DFT results

Compound, Case, Theory, Remark, Result
amorphous SiO2 with a surface OH density of 4.1 nm⁻², "etch step (*O)3SiF + FNO(g) → (*O)2SiF2 + *ONO (FNO breaking the Si-O back bond), Si site, starting coordination 1 F (1.58 Å) + 3 O (1.60, 1.61, 1.63 Å), rupture of the 1.60 Å bond, lateral cell area 1.45 nm²", r2SCAN+rVV10, "not checked against measurements; one patch of a glass that a learned potential made; one site of one small amorphous model; the reference surface relaxed to a lower form; the surface is metastable, as it has a lower form", adsorption energy E_ads before reaction (negative = exothermic) -0.51 eV; reaction energy ΔEr (product relative to isolated reactants) -0.07 eV; reaction energy at the most favourable site found (product relative to separated reactants) -1.39 eV
otherwise chlorine-terminated Si(001) 2x1 surface, "reaction SiH4(g) → SiH3* + H* (dissociative adsorption) at the two atoms of one dimer (bare Si and bare Si), 2.36 nm² surface cell", HSE06-D3(BJ)//r2SCAN+rVV10, not checked against measurements, E_ads before reaction (negative = bound) -0.68 eV; ΔE_rxn from the separated reactants to the product -2.50 eV